First-principles data

When Mg substituting for Al (site 1 of 2) in D022 vanadium trialuminide (1 out of 27) is calculated with DFT-PBEsol, the substitution energy is 0.89 eV.
When As substituting for P in Hg2SnSiP4 (space group I-4) (1 in 16) is calculated with DFT-r2SCAN, the substitution energy is 0.07 eV.
We ran MACE-MPA-0+D3(BJ) (machine-learned potential) on Pt substituting for Se (site 1 of 3) in HfSe3 (hafnium triselenide) (space group #11) (1 out of 24) and found that its substitution energy is 0.76 eV.
We ran DFT-r2SCAN on Nb substituting for Zr in ZrSiC2 (space group P3m1) (1 in 9) (remark: doubtful) and found that its substitution energy is 0.79 eV.
We ran DFT-HSE06 on Ge substituting for Bi in Fr2AgBiI6 (space group #225) (1 out of 4) (remark: doubtful) and found that its substitution energy is 1.39 eV.
We ran PET-OMat-S (machine-learned potential) on Sb substituting for Sn (site 4 of 5) in ordered Sn0.625Ge0.375O (space group #25) (1 out of 10) (remark: doubtful: it includes the strain energy of another functional's geometry) and found that its substitution energy is 1.05 eV.
We ran r2SCAN+rVV10 on Ag substituting for Mg in SrMgAl4 (space group #164) (1 out of 9) and found that its substitution energy is 0.59 eV.
When W substituting for Ta in AlB2-type TaB2 (space group P6/mmm) (1 in 8) is calculated with MACE-MPA-0 (machine-learned potential), the substitution energy is 1.78 eV.
We ran DFT-r2SCAN on Pb substituting for Cu in LaCuZr2N4 (space group #11) (1 out of 4) (remark: doubtful) and found that its substitution energy is 4.21 eV.
We ran DFT-r2SCAN on Ta substituting for Ti (next to 6 V) in Ti5V7 (space group #164) (1 out of 15) and found that its substitution energy is -0.40 eV.
When Pb substituting for Zr (15-fold site) in Zr3AlS (space group #63) (1 out of 18) is calculated with DFT-r2SCAN, the substitution energy is 2.19 eV.
We ran rVV10 on P substituting for Te (3-fold site) in Sn2Te3 (space group #166) (1 out of 21) and found that its substitution energy is 0.86 eV.
We ran r2SCAN+SOC on B substituting for Ge (site 4 of 4) in Sn5Ge7 (space group #115) (1 out of 14) (remark: doubtful: it includes the strain energy of another functional's geometry) and found that its substitution energy is 1.03 eV.
When Sn substituting for Sc in scandium orthoaluminate perovskite (1 out of 8) is calculated with SevenNet-0+D3(BJ) (machine-learned potential), the substitution energy is 6.38 eV.
When Cu substituting for Au in Ta4AuSiC2 (space group #187) (1 out of 4) is calculated with vdW-DF-C09 (remark: doubtful: it includes the strain energy of another functional's geometry), the substitution energy is 0.88 eV.
We ran DFT-HSE06 on Cl substituting for N in Zr4AlN2 (space group Cmcm) (1 in 8) and found that its substitution energy is 2.75 eV.
We ran AM05 on Ni substituting for Rh in InRhF6 (space group #148) (1 out of 4) and found that its substitution energy is -0.21 eV.
When Si substituting for Ge in SrLaAuGe (space group #216) (1 out of 8) is calculated with PET-MAD-S 1.6 (machine-learned potential), the substitution energy is 0.57 eV.
We ran r2SCAN+D3(BJ) on Cd substituting for Cu in Pt2CuS4 (space group #10) (1 out of 4) and found that its substitution energy is 0.11 eV.
We ran GAM on Lu substituting for Ca (site 1 of 2) in NaCa2AgBr6 (space group #146) (1 out of 6) (remark: doubtful: it includes the strain energy of another functional's geometry) and found that its substitution energy is 2.43 eV.
We ran PET-OMat-S (machine-learned potential) on Lu substituting for Zr in Cs2Cu2ZrTe4 (space group C222) (1 in 4) and found that its substitution energy is -0.05 eV.
We ran SevenNet-l3i5 (machine-learned potential) on Ta substituting for Hf in Hf2NbC3 (space group #164) (1 out of 8) and found that its substitution energy is 0.60 eV.
We ran DFT-HSE06 on Ga substituting for Zn (site 1 of 2) in CdZn4O5 (space group I-4m2) (1 in 20) (remark: doubtful: it includes the strain energy of another functional's geometry) and found that its substitution energy is -0.70 eV.
When Cl substituting for O (5-fold site) in Sr2MgTeO6 (space group #12) (1 out of 24) is calculated with DFT-PBEsol, the substitution energy is 3.70 eV.
When Ti substituting for Nb (3-fold site) in NbN (space group P-62m) (1 in 18) is calculated with MACE-MPA-0 (machine-learned potential), the substitution energy is -1.06 eV.
When Mn substituting for Sn in Cu3Au-type Pd3Sn (1 out of 8) is calculated with DFT-HSE06 (remark: doubtful: it includes the strain energy of another functional's geometry), the substitution energy is 0.57 eV.
We ran r2SCAN+SOC on Ga substituting for Zn in La2Ir4ZnGe3 (space group #115) (1 out of 4) (remark: doubtful: it includes the strain energy of another functional's geometry) and found that its substitution energy is -0.51 eV.
We ran DFT-r2SCAN on Se substituting for Te in Pd6SnTe2 (space group #157) (1 out of 12) (remark: doubtful: it includes the strain energy of another functional's geometry) and found that its substitution energy is 0.13 eV.
When P substituting for O (site 2 of 2) in Ca2MgO3 (space group Immm) (1 in 15) is calculated with DFT-HSE06, the substitution energy is 6.82 eV.
When Pb substituting for Sn (9-fold site) in LaRh6Sn4 (space group #187) (1 out of 12) is calculated with SCAN (remark: doubtful: it includes the strain energy of another functional's geometry), the substitution energy is 1.44 eV.
When V substituting for Ta in TaPt2Se6 (space group P-3m1) (1 in 4) is calculated with rVV10, the substitution energy is -0.14 eV.
We ran optB88-vdW on Ge substituting for Ga in ordered AgGaS0.5Se1.5 (space group #5) (1 out of 8) (remark: doubtful: it includes the strain energy of another functional's geometry) and found that its substitution energy is 1.45 eV.